Computed values

r2SCAN gives CdSO3 (cadmium sulfite) (space group R-3) an elastic tensor component C11 of 82.9 GPa, an elastic tensor component C12 of 45.7 GPa, an elastic tensor component C13 of 46.5 GPa, an elastic tensor component C33 of 80.1 GPa, an elastic tensor component C44 of 26.0 GPa and an elastic tensor component C14 of -10.0 GPa. r2SCAN+U predicts that CaFeP2O7 (space group P-1) has an elastic tensor component C45 of -12.2 GPa, an elastic tensor component C46 of 5.9 GPa and an elastic tensor component C56 of 0.1 GPa. r2SCAN predicts that ScRhIr2B2 (space group Cmmm) has an elastic tensor component C11 of 433 GPa, an elastic tensor component C12 of 142 GPa, an elastic tensor component C13 of 202 GPa, an elastic tensor component C22 of 417 GPa, an elastic tensor component C23 of 190 GPa and an elastic tensor component C33 of 424 GPa. r2SCAN+rVV10 gives La4BiSbAs2 (space group P2/m) an elastic tensor component C44 of 52.3 GPa, an elastic tensor component C55 of 52.0 GPa, an elastic tensor component C66 of 37.2 GPa, an elastic tensor component C15 of -18.0 GPa, an elastic tensor component C25 of 18.2 GPa and an elastic tensor component C35 of 0.1 GPa. r2SCAN+rVV10 predicts that AgTe2S (space group Cm) has an elastic tensor component C11 of 41.8 GPa, an elastic tensor component C12 of 25.4 GPa, an elastic tensor component C13 of 27.5 GPa, an elastic tensor component C22 of 87.5 GPa, an elastic tensor component C23 of 37.6 GPa and an elastic tensor component C33 of 57.5 GPa. r2SCAN predicts that MnN (manganese mononitride) (space group P-1) has an elastic tensor component C24 of 7.5 GPa, an elastic tensor component C25 of -2.2 GPa, an elastic tensor component C26 of -7.3 GPa, an elastic tensor component C34 of -29.6 GPa, an elastic tensor component C35 of 0.5 GPa and an elastic tensor component C36 of 0.2 GPa. r2SCAN gives Sm7Rh3 (space group P63mc) an elastic tensor component C11 of 88.8 GPa, an elastic tensor component C12 of 44.4 GPa, an elastic tensor component C13 of 35.6 GPa, an elastic tensor component C33 of 74.0 GPa and an elastic tensor component C44 of 16.4 GPa. r2SCAN gives RbBiF6 (rubidium hexafluorobismuthate) (space group R-3) an elastic tensor component C15 of -0.2 GPa. r2SCAN predicts that Ta4Nb5Rh2 (space group C2/m) has an elastic tensor component C11 of 323 GPa, an elastic tensor component C12 of 169 GPa, an elastic tensor component C13 of 146 GPa, an elastic tensor component C22 of 302 GPa, an elastic tensor component C23 of 150 GPa and an elastic tensor component C33 of 318 GPa. r2SCAN predicts that natroxalate (sodium oxalate) has an elastic tensor component C46 of 1.0 GPa. r2SCAN+rVV10 predicts that C7H10N2O2 (space group P-1) has an elastic tensor component C45 of 3.5 GPa, an elastic tensor component C46 of 2.6 GPa and an elastic tensor component C56 of 1.9 GPa. r2SCAN+rVV10 gives MgBe2Te3 (space group Cc) an elastic tensor component C11 of 93.7 GPa, an elastic tensor component C12 of 36.4 GPa, an elastic tensor component C13 of 26.3 GPa, an elastic tensor component C22 of 95.5 GPa, an elastic tensor component C23 of 28.6 GPa and an elastic tensor component C33 of 94.1 GPa.